DFT results

r2SCAN predicts that heavily doped SiGe (F-43m) with 1.56% substitution of Si by O ([O] = 3.7×10²⁰ cm⁻³) (chemically ordered alloy, ordered neutral dopants, lattice constants fixed at pristine r2SCAN values, dopant site symmetry 3m) (remark: not checked against measurements; another form is close in energy, and other methods may prefer it) has a linear lattice dilation per unit dopant density of -4.46 Å3 and a calculated Eg(strained) − Eg(unstrained) for the dopant-induced lattice strain alone of -0.008 eV.